Simulation summary

formula & case & functional & remark & result \\
\hline
amorphous HfO2 film surface with an areal OH density of 6.7/nm² & reaction C4H12NSi* + H2 → C4H13NSi + H* at a full inhibitor layer of bis(dimethylamino)dimethylsilane (bound by SiMe2(NMe2)2 + H* → SiC4H12N* + C2H7N; 1.7 per nm²), lateral cell area 1.19 nm², under 10 Pa of gas & transition-state theory on r²SCAN+rVV10 & this method missed its lab check on layers' densities and losses; from a constrained structure, not a true saddle; one patch of a glass that a learned potential made; with estimated vibrations & log10 of the net rate per site in s⁻¹, ignoring competing reactions (150 °C) -29.7; log10 of the net rate per site in s⁻¹, ignoring competing reactions (250 °C) -23.7; log10 of the net rate per site in s⁻¹, ignoring competing reactions (350 °C) -19.6; log10 of the net rate per site in s⁻¹, ignoring competing reactions (450 °C) -16.7 \\
amorphous SiO2 film surface with an areal OH density of 4.1/nm² & reaction O-H* + Mo(PhEt)2 → O-Mo(PhEt)(PhEt·H)* (Mo(PhEt)2 = bis(ethylbenzene)molybdenum) at a full inhibitor layer of butylphosphonic acid (bound by BuPO3H2 + OH* → PC4H10O3* + H2O; 3.4 per nm²), less one molecule per cell,, lateral cell area 1.45 nm², under 10 Pa of gas & transition-state theory on rev-vdW-DF2//r²SCAN+rVV10 & not checked against measurements; a spectator ligand has slipped on or left its metal; an unconfirmed saddle; one patch of a glass that a learned potential made; the slab has a lower form; with estimated vibrations & log10 of the net rate per site in s⁻¹, ignoring competing reactions (150 °C) -29.0; log10 of the net rate per site in s⁻¹, ignoring competing reactions (250 °C) -23.8; log10 of the net rate per site in s⁻¹, ignoring competing reactions (350 °C) -20.3 \\
a-Si3N4 with 4.3 NH2/nm² and 4.3 NH/nm² & reaction [C6H5S]* + HfCp(NMe2)3 → NMe2* + [C6H5S]Hf(C5H5)(NMe2)2 (HfCp(NMe2)3 = (cyclopentadienyl)tris(dimethylamido)hafnium) at a full inhibitor layer of benzenethiol (bound by PhSH + NH2* → C6H5S* + NH3; 3.4 per nm²), less one molecule per cell,, lateral cell area 1.16 nm², under 10 Pa of gas & transition-state theory on rev-vdW-DF2//r²SCAN+rVV10 & not checked against measurements; from a constrained structure, not a true saddle; its edge-sharing tetrahedra may be unusually reactive; one patch of a glass that a learned potential made; the final products' energy is unknown; the slab has a lower form; with estimated vibrations & log10 of the net rate per site in s⁻¹, ignoring competing reactions (150 °C) -46.2; log10 of the net rate per site in s⁻¹, ignoring competing reactions (250 °C) -38.4; log10 of the net rate per site in s⁻¹, ignoring competing reactions (350 °C) -33.1 \\
clean (110) facet of W & reaction Ru(EtCp)2 → Ru(EtCp)* + EtCp* (Ru(EtCp)2 = bis(ethylcyclopentadienyl)ruthenium) at a full inhibitor layer of butylphosphonic acid (bound by BuPO3H2 → PC4H10O3* + ½ H2; 5.4 per nm²), less one molecule per cell,, lateral cell area 1.48 nm², under 10 Pa of gas & transition-state theory on r²SCAN+rVV10 & not checked against measurements; from a constrained structure, not a true saddle; the final products' energy is unknown; the inhibitors move aside, over an unknown barrier; the reference layer relaxed to a lower form; with estimated vibrations & log10 of the net rate per site in s⁻¹, ignoring competing reactions (150 °C) -106.1; log10 of the net rate per site in s⁻¹, ignoring competing reactions (250 °C) -86.2; log10 of the net rate per site in s⁻¹, ignoring competing reactions (350 °C) -72.6 \\
amorphous Al2O3 film surface with an areal OH density of 7.2/nm² & reaction [C8H17S]* + Mo(CO)6 → [C8H17S]Mo(CO)5* + CO at a full inhibitor layer of 1-octanethiol (bound by OctSH + OH* → C8H17S* + H2O; 4.5 per nm²), lateral cell area 1.11 nm², under 10 Pa of gas & transition-state theory on rev-vdW-DF2//r²SCAN+rVV10 & not checked against measurements; a higher saddle may lie on the way; an unconfirmed saddle; one patch of a glass that a learned potential made; the separated products may be too high; the slab has a lower form; with estimated vibrations & log10 of the net rate per site in s⁻¹, ignoring competing reactions (150 °C) -30.2; log10 of the net rate per site in s⁻¹, ignoring competing reactions (250 °C) -24.4; log10 of the net rate per site in s⁻¹, ignoring competing reactions (350 °C) -20.4 \\
clean (0001) facet of Ru & reaction HfCl4 → HfCl3* + Cl* at a full inhibitor layer of acetic acid (bound by AcOH → C2H3O2* + ½ H2; 7.6 per nm²), lateral cell area 1.57 nm², under 10 Pa of gas & transition-state theory on r²SCAN+rVV10 & not checked against measurements; the inhibitors move aside, over an unknown barrier; the product can fall back, so it assumes a further step that takes 1 s; with estimated vibrations & log10 of the net rate per site in s⁻¹, ignoring competing reactions (150 °C) -24.9; log10 of the net rate per site in s⁻¹, ignoring competing reactions (250 °C) -22.7; log10 of the net rate per site in s⁻¹, ignoring competing reactions (350 °C) -21.1 \\
bare TiN(100) & reaction [C4H11O3Si]* + Ru(tmm)(CO)3 → [C4H11O3Si]Ru(tmm)(CO)2* + CO (Ru(tmm)(CO)3 = tricarbonyl(trimethylenemethane)ruthenium) at a full inhibitor layer of butyltrihydroxysilane (bound by Si(nBu)(OH)3 → SiC4H11O3* + ½ H2; 5.6 per nm²), less one molecule per cell,, 1.78 nm² cell, gas at 10 Pa & transition-state theory on optB88-vdW//r²SCAN+rVV10 & not checked against measurements; from a constrained structure, not a true saddle; the final products' energy is unknown; with estimated vibrations & log10 of the net rate per site in s⁻¹, ignoring competing reactions (150 °C) -42.9; log10 of the net rate per site in s⁻¹, ignoring competing reactions (250 °C) -35.2; log10 of the net rate per site in s⁻¹, ignoring competing reactions (350 °C) -29.9 \\
bare Cu(111) & reaction SiPh(OMe)3 → SiPh(OMe)2* + OMe* (SiPh(OMe)3 = trimethoxy(phenyl)silane), 1.48 nm² cell, gas at 10 Pa & transition-state theory on rev-vdW-DF2//r²SCAN+rVV10 & this method missed its lab check on sticking probabilities; the product can fall back, so it assumes a further step that takes 1 s & log10 of the net rate per site in s⁻¹, ignoring competing reactions (150 °C) -14.3; log10 of the net rate per site in s⁻¹, ignoring competing reactions (250 °C) -14.6; log10 of the net rate per site in s⁻¹, ignoring competing reactions (350 °C) -14.7; log10 of the net rate per site in s⁻¹, ignoring competing reactions (450 °C) -14.7 \\
Cu2O(100) with 5.6 bridging OH per nm² (a model of copper's native oxide) & reaction [C4H9O3P]H* + MoCl5 → [C4H9O3P]MoCl4* + HCl at a full inhibitor layer of butylphosphonic acid (bound by BuPO3H2 + OH* → PC4H10O3* + H2O; 5.6 per nm²), 1.43 nm² cell, gas at 10 Pa & transition-state theory on optB88-vdW//r²SCAN+rVV10 & not checked against measurements; from a constrained structure, not a true saddle; the adsorbed precursor is ionized, so this holds only at about one per cell; the final products' energy is unknown; with estimated vibrations & log10 of the net rate per site in s⁻¹, ignoring competing reactions (250 °C) -40.8; log10 of the net rate per site in s⁻¹, ignoring competing reactions (400 °C) -31.6; log10 of the net rate per site in s⁻¹, ignoring competing reactions (550 °C) -25.8 \\